Simulation summary

## Cs3KNa2As2 (C2/m)
r2SCAN-L results
remark: doubtful: the gap is so narrow that the bands may be inverted
mean electron mass: 0.14 electron masses

## Sr2ScSbO6 (P21/c), (010) surface, 5.7 Å film
hybrid DFT (HSE06) results
electron affinity: 1.9 eV